| crystal | case | method | remark | result |
|---|---|---|---|---|
| gaseous CHF2O | name: difluoromethoxy radical | G0W0@ωB97X-D3(BJ)//ωB97X-D3(BJ) | not checked against measurements | binding energy of occupied level 7 (counted from the highest, with levels of like energy grouped) 16.9 eV; binding energy of occupied level 8 (counted from the highest, with levels of like energy grouped) 18.8 eV; binding energy of occupied level 9 (counted from the highest, with levels of like energy grouped) 19.3 eV; binding energy of occupied level 10 (counted from the highest, with levels of like energy grouped) 20.1 eV; binding energy of occupied level 11 (counted from the highest, with levels of like energy grouped) 20.2 eV; binding energy of occupied level 12 (counted from the highest, with levels of like energy grouped) 20.8 eV |
| gaseous PdF2 | name: palladium difluoride | G0W0@ωB97X-D3(BJ)//ωB97X-D3(BJ) | not checked against measurements; a ground state's spin is unsure | binding energy of occupied level 7 (counted from the highest, with levels of like energy grouped) 14.0 eV; binding energy of occupied level 8 (counted from the highest, with levels of like energy grouped) 14.1 eV; binding energy of occupied level 9 (counted from the highest, with levels of like energy grouped) 14.4 eV; binding energy of occupied level 10 (counted from the highest, with levels of like energy grouped) 14.4 eV; binding energy of occupied level 11 (counted from the highest, with levels of like energy grouped) 14.7 eV; binding energy of occupied level 12 (counted from the highest, with levels of like energy grouped) 15.5 eV |
| gaseous Al(iPr)2 | name: diisopropylaluminium | G0W0@ωB97X-D3(BJ)//ωB97X-D3(BJ) | not checked against measurements | binding energy of occupied level 7 (counted from the highest, with levels of like energy grouped) 12.0 eV; binding energy of occupied level 8 (counted from the highest, with levels of like energy grouped) 13.6 eV; binding energy of occupied level 9 (counted from the highest, with levels of like energy grouped) 14.1 eV; binding energy of occupied level 10 (counted from the highest, with levels of like energy grouped) 14.7 eV; binding energy of occupied level 11 (counted from the highest, with levels of like energy grouped) 15.3 eV; binding energy of occupied level 12 (counted from the highest, with levels of like energy grouped) 18.9 eV |
| gaseous Mo(CO)4(PMe3) | name: tetracarbonyl(trimethylphosphine)molybdenum | G0W0@ωB97X-D3(BJ)//ωB97X-D3(BJ) | not checked against measurements | binding energy of occupied level 7 (counted from the highest, with levels of like energy grouped) 14.1 eV; binding energy of occupied level 8 (counted from the highest, with levels of like energy grouped) 14.2 eV; binding energy of occupied level 9 (counted from the highest, with levels of like energy grouped) 14.4 eV; binding energy of occupied level 10 (counted from the highest, with levels of like energy grouped) 14.5 eV; binding energy of occupied level 11 (counted from the highest, with levels of like energy grouped) 14.8 eV; binding energy of occupied level 12 (counted from the highest, with levels of like energy grouped) 15.1 eV |
| gaseous Si(CH2Ph)F3 | name: (benzyl)trifluorosilane | G0W0@ωB97X-D3(BJ)//ωB97X-D3(BJ) | - | binding energy of occupied level 7 (counted from the highest, with levels of like energy grouped) 14.6 eV; binding energy of occupied level 8 (counted from the highest, with levels of like energy grouped) 14.7 eV; binding energy of occupied level 9 (counted from the highest, with levels of like energy grouped) 15.4 eV; binding energy of occupied level 10 (counted from the highest, with levels of like energy grouped) 15.8 eV; binding energy of occupied level 11 (counted from the highest, with levels of like energy grouped) 16.1 eV; binding energy of occupied level 12 (counted from the highest, with levels of like energy grouped) 16.3 eV |
| gaseous hfac | name: the neutral radical of the hexafluoroacetylacetonato ligand | G0W0@ωB97X-D3(BJ)//ωB97X-D3(BJ) | not checked against measurements | binding energy of occupied level 7 (counted from the highest, with levels of like energy grouped) 15.6 eV; binding energy of occupied level 8 (counted from the highest, with levels of like energy grouped) 15.7 eV; binding energy of occupied level 9 (counted from the highest, with levels of like energy grouped) 15.8 eV; binding energy of occupied level 10 (counted from the highest, with levels of like energy grouped) 16.2 eV; binding energy of occupied level 11 (counted from the highest, with levels of like energy grouped) 16.6 eV; binding energy of occupied level 12 (counted from the highest, with levels of like energy grouped) 16.6 eV |
| gaseous MoO2(NMe2) | name: (dimethylamido)dioxomolybdenum | G0W0@ωB97X-D3(BJ)//ωB97X-D3(BJ) | not checked against measurements | binding energy of occupied level 7 (counted from the highest, with levels of like energy grouped) 13.1 eV; binding energy of occupied level 8 (counted from the highest, with levels of like energy grouped) 13.2 eV; binding energy of occupied level 9 (counted from the highest, with levels of like energy grouped) 14.1 eV; binding energy of occupied level 10 (counted from the highest, with levels of like energy grouped) 14.2 eV; binding energy of occupied level 11 (counted from the highest, with levels of like energy grouped) 14.9 eV; binding energy of occupied level 12 (counted from the highest, with levels of like energy grouped) 16.3 eV |
| gaseous WFCl5 | name: pentachlorofluorotungsten | G0W0@ωB97X-D3(BJ)//ωB97X-D3(BJ) | not checked against measurements | binding energy of occupied level 7 (counted from the highest, with levels of like energy grouped) 14.2 eV; binding energy of occupied level 8 (counted from the highest, with levels of like energy grouped) 14.6 eV; binding energy of occupied level 9 (counted from the highest, with levels of like energy grouped) 15.4 eV; binding energy of occupied level 10 (counted from the highest, with levels of like energy grouped) 15.5 eV; binding energy of occupied level 11 (counted from the highest, with levels of like energy grouped) 16.3 eV; binding energy of occupied level 12 (counted from the highest, with levels of like energy grouped) 17.4 eV |
| gaseous thiophene | - | G0W0@ωB97X-D3(BJ)//ωB97X-D3(BJ) | - | binding energy of occupied level 7 (counted from the highest, with levels of like energy grouped) 14.4 eV; binding energy of occupied level 8 (counted from the highest, with levels of like energy grouped) 17.3 eV; binding energy of occupied level 9 (counted from the highest, with levels of like energy grouped) 18.5 eV |
| gaseous NiCl2(PH3) | name: dichloro(phosphine)nickel | G0W0@ωB97X-D3(BJ)//ωB97X-D3(BJ) | not checked against measurements | binding energy of occupied level 7 (counted from the highest, with levels of like energy grouped) 11.4 eV; binding energy of occupied level 8 (counted from the highest, with levels of like energy grouped) 11.4 eV; binding energy of occupied level 9 (counted from the highest, with levels of like energy grouped) 11.6 eV; binding energy of occupied level 10 (counted from the highest, with levels of like energy grouped) 11.7 eV; binding energy of occupied level 11 (counted from the highest, with levels of like energy grouped) 12.0 eV; binding energy of occupied level 12 (counted from the highest, with levels of like energy grouped) 12.7 eV |
| gaseous SiHClBr2 | name: dibromochlorosilane | G0W0@ωB97X-D3(BJ)//ωB97X-D3(BJ) | - | binding energy of occupied level 7 (counted from the highest, with levels of like energy grouped) 18.1 eV |
| gaseous WCl(OH) | name: chloro(hydroxo)tungsten | G0W0@ωB97X-D3(BJ)//ωB97X-D3(BJ) | not checked against measurements; a ground state's spin is unsure | binding energy of occupied level 7 (counted from the highest, with levels of like energy grouped) 19.0 eV; binding energy of occupied level 8 (counted from the highest, with levels of like energy grouped) 25.0 eV; binding energy of occupied level 9 (counted from the highest, with levels of like energy grouped) 31.6 eV |
| gaseous SbCl | name: antimony monochloride | G0W0@ωB97X-D3(BJ)//ωB97X-D3(BJ) | not checked against measurements | binding energy of occupied level 7 (counted from the highest, with levels of like energy grouped) 17.7 eV; binding energy of occupied level 8 (counted from the highest, with levels of like energy grouped) 24.9 eV |
| gaseous ClCO | name: chloroformyl radical | G0W0@ωB97X-D3(BJ)//ωB97X-D3(BJ) | not checked against measurements | binding energy of occupied level 7 (counted from the highest, with levels of like energy grouped) 17.6 eV; binding energy of occupied level 8 (counted from the highest, with levels of like energy grouped) 19.2 eV; binding energy of occupied level 9 (counted from the highest, with levels of like energy grouped) 19.8 eV; binding energy of occupied level 10 (counted from the highest, with levels of like energy grouped) 26.9 eV; binding energy of occupied level 11 (counted from the highest, with levels of like energy grouped) 35.1 eV |
| gaseous GeOI | name: iodooxogermanium | G0W0@ωB97X-D3(BJ)//ωB97X-D3(BJ) | not checked against measurements | binding energy of occupied level 7 (counted from the highest, with levels of like energy grouped) 12.0 eV; binding energy of occupied level 8 (counted from the highest, with levels of like energy grouped) 13.0 eV; binding energy of occupied level 9 (counted from the highest, with levels of like energy grouped) 15.7 eV; binding energy of occupied level 10 (counted from the highest, with levels of like energy grouped) 16.4 eV; binding energy of occupied level 11 (counted from the highest, with levels of like energy grouped) 21.9 eV; binding energy of occupied level 12 (counted from the highest, with levels of like energy grouped) 27.8 eV |
| gaseous WF2(NH2) | name: amidodifluorotungsten | G0W0@ωB97X-D3(BJ)//ωB97X-D3(BJ) | not checked against measurements; a ground state's spin is unsure | binding energy of occupied level 7 (counted from the highest, with levels of like energy grouped) 15.8 eV; binding energy of occupied level 8 (counted from the highest, with levels of like energy grouped) 15.8 eV; binding energy of occupied level 9 (counted from the highest, with levels of like energy grouped) 16.4 eV; binding energy of occupied level 10 (counted from the highest, with levels of like energy grouped) 17.2 eV; binding energy of occupied level 11 (counted from the highest, with levels of like energy grouped) 17.5 eV; binding energy of occupied level 12 (counted from the highest, with levels of like energy grouped) 26.9 eV |
| gaseous Ru(C4H6)(CO)3 | name: (butadiene)tricarbonylruthenium | G0W0@ωB97X-D3(BJ)//ωB97X-D3(BJ) | not checked against measurements | binding energy of occupied level 7 (counted from the highest, with levels of like energy grouped) 13.5 eV; binding energy of occupied level 8 (counted from the highest, with levels of like energy grouped) 13.9 eV; binding energy of occupied level 9 (counted from the highest, with levels of like energy grouped) 15.0 eV; binding energy of occupied level 10 (counted from the highest, with levels of like energy grouped) 15.6 eV; binding energy of occupied level 11 (counted from the highest, with levels of like energy grouped) 15.9 eV; binding energy of occupied level 12 (counted from the highest, with levels of like energy grouped) 15.9 eV |
| gaseous VCl3(NMe2) | name: trichloro(dimethylamido)vanadium | G0W0@ωB97X-D3(BJ)//ωB97X-D3(BJ) | not checked against measurements | binding energy of occupied level 7 (counted from the highest, with levels of like energy grouped) 12.0 eV; binding energy of occupied level 8 (counted from the highest, with levels of like energy grouped) 12.4 eV; binding energy of occupied level 9 (counted from the highest, with levels of like energy grouped) 12.5 eV; binding energy of occupied level 10 (counted from the highest, with levels of like energy grouped) 12.5 eV; binding energy of occupied level 11 (counted from the highest, with levels of like energy grouped) 12.8 eV; binding energy of occupied level 12 (counted from the highest, with levels of like energy grouped) 13.1 eV |
| gaseous Si(CH2Ph)Cl3 | name: (benzyl)trichlorosilane | G0W0@ωB97X-D3(BJ)//ωB97X-D3(BJ) | - | binding energy of occupied level 7 (counted from the highest, with levels of like energy grouped) 12.7 eV; binding energy of occupied level 8 (counted from the highest, with levels of like energy grouped) 12.8 eV; binding energy of occupied level 9 (counted from the highest, with levels of like energy grouped) 13.8 eV; binding energy of occupied level 10 (counted from the highest, with levels of like energy grouped) 14.2 eV; binding energy of occupied level 11 (counted from the highest, with levels of like energy grouped) 14.3 eV; binding energy of occupied level 12 (counted from the highest, with levels of like energy grouped) 14.7 eV |
| gaseous GeF3 | name: trifluorogermyl radical | G0W0@ωB97X-D3(BJ)//ωB97X-D3(BJ) | not checked against measurements | binding energy of occupied level 7 (counted from the highest, with levels of like energy grouped) 17.6 eV; binding energy of occupied level 8 (counted from the highest, with levels of like energy grouped) 19.8 eV; binding energy of occupied level 9 (counted from the highest, with levels of like energy grouped) 20.4 eV; binding energy of occupied level 10 (counted from the highest, with levels of like energy grouped) 37.0 eV; binding energy of occupied level 11 (counted from the highest, with levels of like energy grouped) 37.8 eV |
| gaseous CuF(NH2) | name: amidofluorocopper | G0W0@ωB97X-D3(BJ)//ωB97X-D3(BJ) | not checked against measurements | binding energy of occupied level 7 (counted from the highest, with levels of like energy grouped) 12.2 eV; binding energy of occupied level 8 (counted from the highest, with levels of like energy grouped) 12.5 eV; binding energy of occupied level 9 (counted from the highest, with levels of like energy grouped) 12.6 eV; binding energy of occupied level 10 (counted from the highest, with levels of like energy grouped) 12.7 eV; binding energy of occupied level 11 (counted from the highest, with levels of like energy grouped) 12.8 eV; binding energy of occupied level 12 (counted from the highest, with levels of like energy grouped) 13.2 eV |
| gaseous SiEt(NMe2)2 | name: bis(dimethylamido)(ethyl)silicon | G0W0@ωB97X-D3(BJ)//ωB97X-D3(BJ) | not checked against measurements | binding energy of occupied level 7 (counted from the highest, with levels of like energy grouped) 11.1 eV; binding energy of occupied level 8 (counted from the highest, with levels of like energy grouped) 12.2 eV; binding energy of occupied level 9 (counted from the highest, with levels of like energy grouped) 12.4 eV; binding energy of occupied level 10 (counted from the highest, with levels of like energy grouped) 13.0 eV; binding energy of occupied level 11 (counted from the highest, with levels of like energy grouped) 13.7 eV; binding energy of occupied level 12 (counted from the highest, with levels of like energy grouped) 13.8 eV |
| gaseous SiCl3(iPr-amd) | name: trichloro(N,N'-diisopropylacetamidinato)silane | G0W0@ωB97X-D3(BJ)//ωB97X-D3(BJ) | - | binding energy of occupied level 7 (counted from the highest, with levels of like energy grouped) 12.3 eV; binding energy of occupied level 8 (counted from the highest, with levels of like energy grouped) 12.8 eV; binding energy of occupied level 9 (counted from the highest, with levels of like energy grouped) 13.1 eV; binding energy of occupied level 10 (counted from the highest, with levels of like energy grouped) 13.2 eV; binding energy of occupied level 11 (counted from the highest, with levels of like energy grouped) 13.5 eV; binding energy of occupied level 12 (counted from the highest, with levels of like energy grouped) 13.8 eV |
| gaseous Ru(CO)4(thf) | name: tetracarbonyl(tetrahydrofuran)ruthenium | G0W0@ωB97X-D3(BJ)//ωB97X-D3(BJ) | not checked against measurements | binding energy of occupied level 7 (counted from the highest, with levels of like energy grouped) 13.6 eV; binding energy of occupied level 8 (counted from the highest, with levels of like energy grouped) 14.5 eV; binding energy of occupied level 9 (counted from the highest, with levels of like energy grouped) 14.9 eV; binding energy of occupied level 10 (counted from the highest, with levels of like energy grouped) 15.2 eV; binding energy of occupied level 11 (counted from the highest, with levels of like energy grouped) 15.4 eV; binding energy of occupied level 12 (counted from the highest, with levels of like energy grouped) 15.6 eV |
| gaseous SeBr(NH2) | name: amidobromoselenium | G0W0@ωB97X-D3(BJ)//ωB97X-D3(BJ) | - | binding energy of occupied level 7 (counted from the highest, with levels of like energy grouped) 17.8 eV |
| gaseous ScOCl | name: chlorooxoscandium | G0W0@ωB97X-D3(BJ)//ωB97X-D3(BJ) | not checked against measurements | binding energy of occupied level 7 (counted from the highest, with levels of like energy grouped) 25.8 eV; binding energy of occupied level 8 (counted from the highest, with levels of like energy grouped) 39.1 eV |
| gaseous SiH3(StBu) | name: (tert-butanethiolato)silane | G0W0@ωB97X-D3(BJ)//ωB97X-D3(BJ) | - | binding energy of occupied level 7 (counted from the highest, with levels of like energy grouped) 13.4 eV; binding energy of occupied level 8 (counted from the highest, with levels of like energy grouped) 14.2 eV; binding energy of occupied level 9 (counted from the highest, with levels of like energy grouped) 15.5 eV; binding energy of occupied level 10 (counted from the highest, with levels of like energy grouped) 15.7 eV; binding energy of occupied level 11 (counted from the highest, with levels of like energy grouped) 17.2 eV; binding energy of occupied level 12 (counted from the highest, with levels of like energy grouped) 18.6 eV |
| gaseous RuCl2Br | name: bromodichlororuthenium | G0W0@ωB97X-D3(BJ)//ωB97X-D3(BJ) | not checked against measurements | binding energy of occupied level 7 (counted from the highest, with levels of like energy grouped) 11.4 eV; binding energy of occupied level 8 (counted from the highest, with levels of like energy grouped) 11.5 eV; binding energy of occupied level 9 (counted from the highest, with levels of like energy grouped) 12.0 eV; binding energy of occupied level 10 (counted from the highest, with levels of like energy grouped) 12.5 eV; binding energy of occupied level 11 (counted from the highest, with levels of like energy grouped) 12.6 eV; binding energy of occupied level 12 (counted from the highest, with levels of like energy grouped) 13.2 eV |
| gaseous V(NH2)2 | name: diamidovanadium | G0W0@ωB97X-D3(BJ)//ωB97X-D3(BJ) | not checked against measurements | binding energy of occupied level 7 (counted from the highest, with levels of like energy grouped) 13.3 eV; binding energy of occupied level 8 (counted from the highest, with levels of like energy grouped) 15.6 eV; binding energy of occupied level 9 (counted from the highest, with levels of like energy grouped) 25.3 eV |
| gaseous PtI3 | name: platinum triiodide | G0W0@ωB97X-D3(BJ)//ωB97X-D3(BJ) | not checked against measurements | binding energy of occupied level 7 (counted from the highest, with levels of like energy grouped) 10.1 eV; binding energy of occupied level 8 (counted from the highest, with levels of like energy grouped) 10.2 eV; binding energy of occupied level 9 (counted from the highest, with levels of like energy grouped) 10.4 eV; binding energy of occupied level 10 (counted from the highest, with levels of like energy grouped) 10.7 eV; binding energy of occupied level 11 (counted from the highest, with levels of like energy grouped) 11.1 eV; binding energy of occupied level 12 (counted from the highest, with levels of like energy grouped) 11.8 eV |
| gaseous CuH2 | name: copper dihydride | G0W0@ωB97X-D3(BJ)//ωB97X-D3(BJ) | not checked against measurements | binding energy of occupied level 7 (counted from the highest, with levels of like energy grouped) 12.8 eV; binding energy of occupied level 8 (counted from the highest, with levels of like energy grouped) 13.5 eV; binding energy of occupied level 9 (counted from the highest, with levels of like energy grouped) 13.7 eV |
| gaseous BF2(OH) | name: difluoro(hydroxy)borane | G0W0@ωB97X-D3(BJ)//ωB97X-D3(BJ) | - | binding energy of occupied level 7 (counted from the highest, with levels of like energy grouped) 19.0 eV; binding energy of occupied level 8 (counted from the highest, with levels of like energy grouped) 19.9 eV |